Simulation summary

At the G0W0 with the Bethe-Salpeter equation (from r2SCAN) level, cubic SrZrO3 shows a lowest direct exciton energy (G0W0+BSE) of 5.52 eV.
At the G0W0 with the Bethe-Salpeter equation (from r2SCAN) level, monoclinic Li2SeO4 (P21/c, monoclinic) shows a lowest direct exciton energy (G0W0+BSE) of 3.97 eV and an E_b (lowest singlet exciton, G0W0 QP levels) of 1.11 eV.
According to G0W0 with the Bethe-Salpeter equation (from r2SCAN), tetragonal K3Ag9Sb4S12 (I-4, tetragonal) has a lowest direct exciton energy (G0W0+BSE) of 2.60 eV and a calculated binding energy of the exciton associated with the optical gap of 0.25 eV.
At the G0W0 with the Bethe-Salpeter equation (from r2SCAN) level, Li2TeO4 (P21/c) shows a lowest direct exciton energy (G0W0+BSE) of 4.57 eV and an E_b (lowest singlet exciton, G0W0 QP levels) of 0.89 eV.
At the G0W0 with the Wannier-Mott model (from r2SCAN) level, monoclinic FeAsS (P21/c, monoclinic) (remark: with the binding by the Wannier-Mott model) shows a lowest direct exciton energy (G0W0+BSE) of 0.96 eV.
According to G0W0 with the Wannier-Mott model (from r2SCAN), B20 RuSi (remark: with the binding by the Wannier-Mott model) has a lowest direct exciton energy (G0W0+BSE) of 0.55 eV.
According to G0W0 with the Bethe-Salpeter equation (from r2SCAN), beta-Al2TiO5 (Cmcm) has a lowest direct exciton energy (G0W0+BSE) of 4.82 eV and a calculated binding energy of the exciton associated with the optical gap of 1.25 eV.
At the G0W0 with the Bethe-Salpeter equation (from r2SCAN) level, cubic perovskite KTaO3 shows a lowest direct exciton energy (G0W0+BSE) of 4.36 eV.